DFT results

| formula | space group | functional | result |
|---|---|---|---|
| B1 F1 N2 Sr2 | #62 | r2SCAN | electron effective mass m* 0.47 m₀ |
| vanadium iron boride (V11FeB8) | #10 | r2SCAN | resistivity–mean free path product along the worst axis 25.5 ×10⁻¹⁶ Ω m²; current spin polarisation P -22 % |
| lanthanum platinum indium germanide (La3PtIn3Ge2) | #189 | r2SCAN | In 5s orbital occupancy per atom 1.1; band center ε_5s − EF of occupied In states -5.94 eV; In 5p orbital occupancy per atom 1.9; band center ε_5p − EF of occupied In states -3.13 eV; Ge 4s orbital occupancy per atom 1.3; band center ε_4s − EF of occupied Ge states -8.50 eV |
| YSn3Se6 | P21/m | r2SCAN+rVV10 | electric field gradient (EFG) Vzz at yttrium nuclei 1.32 ×10²¹ V/m²; asymmetry parameter of the electric field gradient at Y 0.08 |
| Au1 Ge2 P4 Si1 | #42 | r2SCAN | ωp 3.44 eV; r.m.s. Fermi speed 7.19 ×10⁵ m/s; electrical resistivity times electron MFP 32.1 ×10⁻¹⁶ Ω m²; ħω_p,min 1.45 eV; maximum Drude plasma frequency 5.51 eV; figure of merit ρλ along the optimal transport axis 13.3 ×10⁻¹⁶ Ω m² |
| RuIr4Ga5 | P4/mmm | r2SCAN | spectral reflectance R(λ) at 450 nm 42 %; spectral reflectance R(λ) at 550 nm 44 %; spectral reflectance R(λ) at 633 nm 48 %; spectral reflectance R(λ) at 650 nm 49 % |
| Sr3Ag2In3 intermetallic | #63 | r2SCAN | abs. cross section per particle volume (small sphere in water, 400–700 nm) 29 μm²/μm³; abs. cross section per particle volume (small sphere in water, 700–1350 nm) 6.6 μm²/μm³ |
| copper iron rhodium oxide (CuFeRhO4) | #91 | r2SCAN+U | magnetization 0.62 T |
| Y4PS2 | C2/m | r2SCAN | ωp 2.35 eV; r.m.s. Fermi speed 3.39 ×10⁵ m/s; electrical resistivity times electron MFP 31.9 ×10⁻¹⁶ Ω m²; ħω_p,min 2.10 eV; maximum Drude plasma frequency 2.64 eV; figure of merit ρλ along the optimal transport axis 24.8 ×10⁻¹⁶ Ω m² |
| Y2NiRuGa4 intermetallic | #38 | r2SCAN | mean Y Bader volume 15.5 Å^3; mean Ni Bader volume 16.4 Å^3; mean Ru Bader volume 21.6 Å^3; mean Ga Bader volume 18.3 Å^3 |
| Ge1 O4 W1 | #15 | r2SCAN+U shifted to the HSE06 gap | refractive index n (λ → ∞) 2.52; high-frequency dielectric constant 6.37; n at 589 nm 2.73; long-wavelength refractive-index anisotropy 0.460; Δn(589 nm) 0.624; E_onset (direct absorption, α = 1/μm) 2.66 eV |
| P2 Rb2 S7 Y1 | #5 | r2SCAN+rVV10 | electron effective mass along the b axis 0.50 m₀; effective mass mn* for electrons 3° away from the c axis 1.9 m₀; electron effective mass at 3° from the normal to the bc plane 4.7 m₀ |
| CaCuZn intermetallic | #62 | r2SCAN | absolute value of eQV_zz/h at the copper nucleus 9.55 MHz; frequency of the uppermost Cu NQR line 4.79 MHz; electric field gradient (EFG) Vzz at zinc nuclei 1.41 ×10²¹ V/m²; asymmetry parameter of the electric field gradient at Zn 0.23; absolute value of eQV_zz/h at the zinc nucleus 4.15 MHz; frequency of the uppermost Zn NQR line 1.23 MHz |
| nickel rhodium silicide (NiRhSi2) | #99 | r2SCAN | real part of the dielectric function at 633 nm 11; imaginary part of the dielectric function at 633 nm 21 |
| lanthanum palladium silver antimonide (La2Pd3AgSb4) | #115 | r2SCAN | ωp 3.25 eV; r.m.s. Fermi speed 5.00 ×10⁵ m/s; electrical resistivity times electron MFP 25.7 ×10⁻¹⁶ Ω m²; ħω_p,min 2.93 eV; maximum Drude plasma frequency 3.40 eV; figure of merit ρλ along the optimal transport axis 23.5 ×10⁻¹⁶ Ω m² |
| Cl6 Cs2 Sb1 | #141 | r2SCAN+rVV10 | PDOS(EF) of antimony 5s orbitals per eV per atom of Sb 0.73; PDOS(EF) of antimony 5p orbitals per eV per atom of Sb 0.004; PDOS(EF) of chlorine 3p orbitals per eV per atom of Cl 0.28 |
| V6CoSn | Pm-3 | r2SCAN | Sn 5p orbital occupancy per atom 3.2; band center ε_5p − EF of occupied Sn states -3.80 eV |
| Sc2ZrCo9 | R-3m | r2SCAN | Sc 3d orbital occupancy per atom 2.0; band center ε_3d − EF of occupied Sc states -2.31 eV; Zr 4d orbital occupancy per atom 3.1; band center ε_4d − EF of occupied Zr states -2.64 eV; Co 3d orbital occupancy per atom 7.8; band center ε_3d − EF of occupied Co states -2.75 eV |
| gold indium antimonide (Au6InSb) | #123 | r2SCAN | abs. cross section per particle volume (small sphere in water, 400–700 nm) 17 μm²/μm³; abs. cross section per particle volume (small sphere in water, 700–1350 nm) 2.8 μm²/μm³ |
| V2Co9Zn | P4/mmm | r2SCAN | absolute value of eQV_zz/h at the zinc nucleus 2.01 MHz; frequency of the uppermost Zn NQR line 0.602 MHz |
| yttrium zinc silicide (YZnSi) | #109 | r2SCAN | L* 70; a* 0.00; color parameter b* 0.00; C*ab 0.00 |
| Ca5Rh12Ga7 | R-3m | r2SCAN | V/N 17.2 Å³ per atom |
| EuAl2S4 (europium thioaluminate) | #66 | r2SCAN+U | average on-site plus induced spin moment μs per Eu 6.98 μB |
| La2PdPt4Ga3 intermetallic | #115 | r2SCAN | calculated band gap with SOC 0.00 eV |